When the etch step (*N)2SiF2 + MeOH(g) → (*N)SiF2(OCH3) + *NH (MeOH breaking the Si-N back bond; once the site has reacted with 1 HF; the site also has a dative bond to *NH2) on β-Si3N4(0001) with 6.0 NH2 and 6.0 NH per nm² (1.50 nm² cell) is calculated with transition-state theory on r2SCAN+rVV10 (remark: this method missed its lab check on barriers), the log10 of the forward rate per vacant site (s⁻¹) from the gas at a reactant partial pressure of 1 Torr and 25 °C is -21.4, the log10 of the forward rate per vacant site (s⁻¹) from the gas at a reactant partial pressure of 1 Torr and 250 °C is -12.1, the log10 of the forward rate per vacant site (s⁻¹) from the gas at a reactant partial pressure of 1 Torr and 600 °C is -7.0, the log10 k (k in s⁻¹, reaction from the adsorbed state, 25 °C) is -20.6, the log10 k (k in s⁻¹, reaction from the adsorbed state, 250 °C) is -7.3 and the log10 k (k in s⁻¹, reaction from the adsorbed state, 600 °C) is -0.2.
We ran r2SCAN + T-matrix and Boltzmann transport on a carbon-on-phosphorus substitution (C_P) in B3 AlP ([defect] = 1×10²⁰ cm⁻³, q = -1, ignoring scattering from mobile carriers) (remark: this method missed its lab check on dopants that give free carriers) and found that its phonon thermal conductivity at 300 K with the defect's mass mismatch but unchanged force constants is 90.5 W/m·K.